Calculated properties

Ba2 N1 O3 Ta1 (Immm, no. 71); r²SCAN; magnitude of e²qQ/h at the Ta site 2232 MHz; highest NQR transition frequency for Ta 445 MHz; EFG V$_{zz}$ (N) -2.60 ×10²¹ V/m²; electric field gradient asymmetry η at the nitrogen nucleus 0.38; magnitude of e²qQ/h at the N site 1.29 MHz; highest NQR transition frequency for N 1.09 MHz
Zr2AsPS2 (Imm2); r²SCAN; magnitude of e²qQ/h at the S site 2.19 MHz; highest NQR transition frequency for S 1.15 MHz
CuInHfS3 (Cmcm); r²SCAN; magnitude of e²qQ/h at the In site 42.5 MHz; highest NQR transition frequency for In 7.05 MHz; EFG V$_{zz}$ (Hf) 8.35 ×10²¹ V/m²; electric field gradient asymmetry η at the hafnium nucleus 0.18; magnitude of e²qQ/h at the Hf site 680 MHz; highest NQR transition frequency for Hf 145 MHz
Mg3 N6 Sc2 Ta1 (C2/m, no. 12); r²SCAN; magnitude of e²qQ/h at the Ta site 215 MHz; highest NQR transition frequency for Ta 45.0 MHz
La1 N2 Sr2 (R-3m, no. 166); r2SCAN+rVV10; magnitude of e²qQ/h at the La site 10.5 MHz; highest NQR transition frequency for La 2.26 MHz; EFG V$_{zz}$ (N) 0.42 ×10²¹ V/m²; electric field gradient asymmetry η at the nitrogen nucleus 0.00; magnitude of e²qQ/h at the N site 0.207 MHz; highest NQR transition frequency for N 0.155 MHz
chalcopyrite MgGeSb$_{2}$; r2SCAN+rVV10; magnitude of e²qQ/h at the Ge site 3.48 MHz; highest NQR transition frequency for Ge 0.580 MHz; EFG V$_{zz}$ (Sb) -35.3 ×10²¹ V/m²; electric field gradient asymmetry η at the antimony nucleus 0.69; magnitude of e²qQ/h at the Sb site 464 MHz; highest NQR transition frequency for Sb 129 MHz
Ca1 Cr1 Ge2 O6 (P2$_{1}$/c, no. 14); r2SCAN+U; magnitude of e²qQ/h at the Cr site 9.65 MHz; highest NQR transition frequency for Cr 4.85 MHz
NaCrGe$_{2}$O$_{6}$ pyroxene; r2SCAN+U; magnitude of e²qQ/h at the Cr site 2.97 MHz; highest NQR transition frequency for Cr 1.70 MHz; EFG V$_{zz}$ (Ge) -6.80 ×10²¹ V/m²; electric field gradient asymmetry η at the germanium nucleus 0.30; magnitude of e²qQ/h at the Ge site 32.2 MHz; highest NQR transition frequency for Ge 5.33 MHz
SrCuAtO6 (P312); r2SCAN+U; magnitude of e²qQ/h at the Cu site 4.64 MHz; highest NQR transition frequency for Cu 2.32 MHz; EFG V$_{zz}$ (At) 4.41 ×10²¹ V/m²; electric field gradient asymmetry η at the astatine nucleus 0.00; EFG V$_{zz}$ (O) 12.6 ×10²¹ V/m²; electric field gradient asymmetry η at the oxygen nucleus 0.80
hexagonal antiperovskite Ba$_{3}$SbN; r2SCAN+rVV10; magnitude of e²qQ/h at the Sb site 46.6 MHz; highest NQR transition frequency for Sb 14.0 MHz; EFG V$_{zz}$ (N) -0.70 ×10²¹ V/m²; electric field gradient asymmetry η at the nitrogen nucleus 0.00; magnitude of e²qQ/h at the N site 0.345 MHz; highest NQR transition frequency for N 0.259 MHz
Zr3NiIr2GaAl2 (Amm2); r²SCAN; magnitude of e²qQ/h at the Ga site 11.4 MHz; highest NQR transition frequency for Ga 6.25 MHz; EFG V$_{zz}$ (Al) 0.83 ×10²¹ V/m²; electric field gradient asymmetry η at the aluminum nucleus 0.83; magnitude of e²qQ/h at the Al site 2.95 MHz; highest NQR transition frequency for Al 0.801 MHz
Mg2VSbO6 (R3); r²SCAN; magnitude of e²qQ/h at the Sb site 3.73 MHz; highest NQR transition frequency for Sb 1.12 MHz
C12H16Cs2N12O16Zn (C2/m); r2SCAN+rVV10; magnitude of e²qQ/h at the Zn site 4.72 MHz; highest NQR transition frequency for Zn 1.33 MHz
BaRuZn2Ga (P4/mmm); r²SCAN; magnitude of e²qQ/h at the Ru site 4.76 MHz; highest NQR transition frequency for Ru 1.43 MHz; EFG V$_{zz}$ (Zn) -11.8 ×10²¹ V/m²; electric field gradient asymmetry η at the zinc nucleus 0.09; magnitude of e²qQ/h at the Zn site 34.9 MHz; highest NQR transition frequency for Zn 10.4 MHz
C6H3Ag2ClO4S (P21/c); r2SCAN+rVV10; magnitude of e²qQ/h at the Cl site 69.5 MHz; highest NQR transition frequency for Cl 34.8 MHz
Ca6 Eu1 O17 P4 (R-3m, no. 166); r²SCAN; magnitude of e²qQ/h at the Eu site 329 MHz; highest NQR transition frequency for Eu 98.7 MHz